According to DFT-HSE06, Ru2AlP (Cmcm, No. 63) has a theoretical band gap of 0.0 eV.